Computed values

With r2SCAN+rVV10, we obtain for the band of the rock of CH3 bonded to N (mixed with the antisymmetric N-C stretch of CH3 bonded to N; the lower in wavenumber of 2 such; 10 modes per cell) at the reacting site after the step Al-O-H* + Hf(NMe2)4 → Al-O-Hf(NMe2)3* + HNMe2 (earlier: AlMe3 monomer binds at O-H and loses Me as CH4, then H2O replaces the grafted group's Me with OH, releasing CH4 (twice)) on SiO₂(101) (α-cristobalite, 4.9 single silanols/nm²) (1.6 nm² supercell) (remark: the product may have lower forms) a participation of the named motion in the band of 75 %.